Calculated properties

Q: What does r2SCAN give for Ag1 Au5 La6 (space group Immm, no. 71)?
A: The calculated VBM–CBM gap is 0.00 eV.

Task: estimate the r2SCAN result for Ba3Au4Zn7 (space group C2/m).
Answer: spectral width of the indefinite-permittivity range 0.00 eV and average imaginary part of the interband relative permittivity (800–2500 nm) 42